Calculated properties

Ge₂Si (space group P-3m1, No. 164), (10-10) facet, slab thickness 10.3 Å, H-passivated
functional: r2SCAN
electron affinity: 3.41 eV

SrZn₂As₂, (100) surface slab, ca. 8 Å thick, in the ordered crystal's own setting, outermost As sites occupied by P
functional: SG4
electron affinity: 3.30 eV

Sc3AuO6 (space group P-1), (100) surface, 12.7 Å film
functional: MS-B86bl
electron affinity: 3.11 eV

InGa3N2Sb2 (space group Cm), (010) surface, 3.8 Å film
functional: PBEsol
electron affinity: 3.27 eV

Ge (space group P4₂/mnm, No. 136), (101) facet, slab thickness 9.7 Å, H-passivated
functional: PBEsol
electron affinity: 3.55 eV

α-Mg₂C₃, (001) facet, 5.6 Å thick layer
functional: AM05
electron affinity: 2.18 eV

Li₂TeF₆ (space group P-31m, No. 162), (10-10) facet, 13.1 Å thick layer
functional: HSEsol
electron affinity: 1.96 eV

alpha-cristobalite GeO₂ (space group P4₁2₁2, No. 92), (101) facet, 12.3 Å thick layer
functional: r2SCAN
electron affinity: 4.91 eV

Ag₃BrI₂ (space group Imm2, No. 44), (010) facet, 13.5 Å thick layer
functional: r2SCAN
electron affinity: 4.18 eV

MgCdSeTe (space group Cc, No. 9), (010) facet, 8.8 Å thick layer
functional: LDA
electron affinity: 4.03 eV

La₂O₃ (space group R-3c, No. 167), (0001) facet, 10.3 Å thick layer
functional: HISS+SOC
electron affinity: 0.62 eV
expt.: La2O3 (P-3m1): electron affinity = 1.9 eV

CrClBr2 (space group C2/m), sheet, 1 layer
functional: rev-vdW-DF2
electron affinity: 4.91 eV

In₃Ga₂PSb₄ (space group R3m, No. 160), (11-20) facet, 4.4 Å thick layer
functional: PBEsol
electron affinity: 3.81 eV

Cu₂GeSe₃ (space group Cmc2₁, No. 36), (100) facet, 17.5 Å thick layer
functional: HSEsol
electron affinity: 4.24 eV

Yb₂Si₂O₇, (110) surface slab, thickness ≈ 11 Å, Se substituted for the outermost O
functional: rMS-RPBEl
remark: 4f levels left out
electron affinity: 2.61 eV

AlPSe₃ (space group R3, No. 146), 2D form, 1-layer slab
functional: HSE06+D3(BJ)
remark: doubtful
electron affinity: 3.54 eV

Cd₄ZnS₃Se₂ (space group Cm, No. 8), (010) facet, 6.2 Å thick layer
functional: r2SCAN
electron affinity: 3.89 eV

SrLaAgSTe₂ (space group Cmcm, No. 63), (010) facet, 21.6 Å thick layer
functional: BEEF-vdW
electron affinity: 3.19 eV

Mg₃Hf₂TiN₆ (space group C2/m, No. 12), (100) facet, 19.8 Å thick layer
functional: HSEsol
electron affinity: 2.60 eV

MgCd3SeTe3 (space group P3m1), (11-20) surface, 9.0 Å film
functional: PBEsol
electron affinity: 3.88 eV

trigonal Li₂ZrF₆, (11-20) facet, 5.0 Å thick layer
functional: vdW-DF2
electron affinity: 3.13 eV

Cs₂GeSeTe (space group P2₁/m, No. 11), (010) facet, 8.8 Å thick layer
functional: PBEsol
electron affinity: 2.26 eV

CdSe (space group Pmmn, No. 59), (100) facet, 6.5 Å thick layer
functional: r2SCAN
electron affinity: 4.15 eV
expt.: CdSe (hexagonal, P63mc): electron affinity = 4.95 eV

half-Heusler NaCdAs, (110) facet, 4.6 Å thick layer
functional: r2SCAN
electron affinity: 2.61 eV

KScSe₂, (11-20) surface slab, ca. 14 Å thick, in the ordered crystal's own setting, outermost K sites occupied by Ag
functional: LDA
electron affinity: 4.41 eV

CsYbI₃ (space group Pnma, No. 62), (001) facet, 8.3 Å thick layer
functional: PBEsol
electron affinity: 2.20 eV

ScAgSe₂ (space group P2₁2₁2₁, No. 19), (001) facet, 19.6 Å thick layer
functional: PBEsol
electron affinity: 5.05 eV

CsTlF₂ (space group C2/m, No. 12), (010) facet, 8.3 Å thick layer
functional: r2SCAN
electron affinity: 1.01 eV

ordered Ga₀.₂Al₀.₈N (space group I-4, No. 82), (100) facet, 7.0 Å thick layer
functional: PBEsol
electron affinity: 5.31 eV

BaSe3 (space group Cmcm), (001) surface, 11.7 Å film
functional: PBEsol
electron affinity: 3.97 eV

BaI₄ (space group P-1, No. 2), (100) facet, 23.0 Å thick layer
functional: r2SCAN
electron affinity: 4.45 eV

Ca₂CdI₆ (space group P-31m, No. 162), 2D form, 1-layer slab
functional: r²SCAN+D3(BJ)
electron affinity: 3.59 eV